1. amorphous In-Zn-O with In:Zn = 1:3, Zn atom (bonded to 4 O; 2.65 Å from the defect) at interstitial H (charge -1; as H on metal; nearest metals Zn at 1.7 Å, Zn at 1.7 Å, Zn at 2.6 Å, Zn at 2.6 Å and Zn at 2.7 Å): HSE06 on r2SCAN geometries (remark: such values missed their lab check; a learned potential made the glass; usually not the lowest form at this charge) zinc-67 quadrupolar coupling C_Q 28.2 MHz
2. a-InGaZnO (In:Ga:Zn = 5:1:3), Zn atom (bonded to 4 O; 3.24 Å from the defect) at an O vacancy (charge 0; the missing O was bonded to 1 Ga and 2 Zn; nearest metals Ga at 1.6 Å, Zn at 1.7 Å, Zn at 1.7 Å, Zn at 3.0 Å and Zn at 3.2 Å): HSE06 on r2SCAN geometries (remark: such values missed their lab check; a learned potential made the glass) zinc-67 quadrupolar coupling C_Q 26.1 MHz
3. amorphous In-Ga-Zn oxide (In:Ga:Zn = 2:3:1), Zn atom (bonded to 4 O; 3.42 Å from the defect) at an O vacancy (charge 0; the missing O was bonded to 1 In, 1 Ga and 1 Zn; nearest metals Ga at 1.4 Å, Zn at 2.0 Å, In at 2.0 Å, In at 3.3 Å and Zn at 3.4 Å): HSE06 on r2SCAN geometries (remark: such values missed their lab check; a learned potential made the glass) zinc-67 quadrupolar coupling C_Q 26.3 MHz
4. amorphous InGaZnO4 of low density (5.24 g/cm³), Zn atom (bonded to 4 O; 3.70 Å from the defect) at interstitial H (charge -1; as H on metal; nearest metals Zn at 1.7 Å, Zn at 1.8 Å, In at 3.1 Å, In at 3.4 Å and Zn at 3.7 Å): LAK on r2SCAN geometries (remark: such values missed their lab check; a learned potential made the glass; the structure isn't a minimum in HSE06; usually not the lowest form at this charge; includes a lasting rearrangement of the glass) zinc-67 quadrupolar coupling C_Q 26.8 MHz
5. a-InGaZnO (In:Ga:Zn = 4:2:3), Zn atom (bonded to 4 O at 1.90 to 2.24 Å), defect-free quenched configuration #6: HSE06 on r2SCAN geometries (remark: such values missed their lab check; a learned potential made the glass; the sign means little, as η is near 1) zinc-67 quadrupolar coupling C_Q 31.1 MHz
6. amorphous Ga-Zn-O with Ga:Zn = 1:1, Zn atom (bonded to 4 O; 2.11 Å from the defect) at an O vacancy holding one H (charge -1; as H on metal; the missing O was bonded to 2 Ga and 2 Zn; nearest metals Ga at 1.3 Å, Zn at 1.8 Å, Zn at 2.1 Å, Zn at 3.2 Å and Zn at 3.4 Å): LAK on r2SCAN geometries (remark: such values missed their lab check; a learned potential made the glass; metals trap two of the electrons, and in HSE06 such forms are almost never as stable as charge +1) zinc-67 quadrupolar coupling C_Q -16.8 MHz
7. amorphous In-Zn-O with In:Zn = 1:5, Zn atom (bonded to 4 O; 3.45 Å from the defect) at interstitial H (charge -1; as H on metal; nearest metals Zn at 1.6 Å, Zn at 1.7 Å, Zn at 2.4 Å, Zn at 2.6 Å and Zn at 3.1 Å): DFT (r2SCAN) (remark: such values missed their lab check; a learned potential made the glass; usually not the lowest form at this charge) zinc-67 quadrupolar coupling C_Q -9.7 MHz, quadrupolar asymmetry parameter ηQ 0.81
8. a-InGaZnO (In:Ga:Zn = 1:3:6), Zn atom (bonded to 4 O; 3.79 Å from the defect) at an O vacancy (charge 0; the missing O was bonded to 1 Ga and 2 Zn; nearest metals Ga at 1.5 Å, Zn at 1.6 Å, Zn at 2.6 Å, Ga at 2.9 Å and Zn at 3.7 Å): HSE06 on r2SCAN geometries (remark: such values missed their lab check; a learned potential made the glass; includes a lasting rearrangement of the glass; the sign means little, as η is near 1) zinc-67 quadrupolar coupling C_Q -39.4 MHz
9. amorphous In-Ga-Zn oxide (In:Ga:Zn = 1:1:4), Zn atom (bonded to 4 O at 1.88 to 2.08 Å), defect-free, quenched sample 3: r2SCAN with semicore states (remark: such values missed their lab check; a learned potential made the glass) zinc-67 quadrupolar coupling C_Q -24.6 MHz
10. a-InGaZnO (In:Ga:Zn = 5:1:6), Zn atom (bonded to 4 O; 2.76 Å from the defect) at an O vacancy holding one H (charge +1; as H on metal; the missing O was bonded to 1 In, 1 Ga and 2 Zn; nearest metals Ga at 1.8 Å, Zn at 2.0 Å, In at 2.1 Å, Zn at 2.7 Å and Zn at 3.0 Å): LAK on r2SCAN geometries (remark: such values missed their lab check; a learned potential made the glass) zinc-67 quadrupolar coupling C_Q 26.0 MHz
11. a-InGaZnO (In:Ga:Zn = 1:1:2), Zn atom (bonded to 4 O at 1.88 to 1.99 Å), defect-free quenched configuration #6: r2SCAN with semicore states (remark: such values missed their lab check; a learned potential made the glass; the sign means little, as η is near 1) zinc-67 quadrupolar coupling C_Q 20.3 MHz
12. amorphous In-Zn-O with In:Zn = 1:2, Zn atom (bonded to 4 O; 2.52 Å from the defect) (the higher in coupling of 2 such) at interstitial H (charge -1; as a hydroxyl; nearest metals Zn at 2.5 Å, Zn at 2.5 Å, In at 2.5 Å, Zn at 2.6 Å and Zn at 2.8 Å): DFT (r2SCAN) (remark: such values missed their lab check; a learned potential made the glass; metals trap two of the electrons, and in HSE06 such forms are almost never as stable as charge +1; the sign means little, as η is near 1) zinc-67 quadrupolar coupling C_Q 13.2 MHz, quadrupolar asymmetry parameter ηQ 0.92